Calculated properties

Q: What does MS2 give for BiSbSTe2 (R3m)?
A: The direction-averaged hole mass mh (harmonic mean) is 0.148 m_e.

Q: What does HSE06@PBE give for the (110) surface of rock-salt LiCl (Fm-3m) (20.0 Å film)?
A: The electron affinity (EA) is 1.35 eV.

Task: estimate the GGA-PBE result for Ge substituting for Ga (site 3 of 5) in Ga5PSb4 (R3m) (20% Ge) (remark: doubtful).
Answer: DOS near EF (about ±0.4 eV) 0.249 states/eV per atom

Task: estimate the PET-MAD-S 1.6 (machine-learned potential) result for AlGaSc2N4(11-20) surface (P3m1, No. 156) (6.6 Å thick film).
Answer: E_surf 1.61 J m-2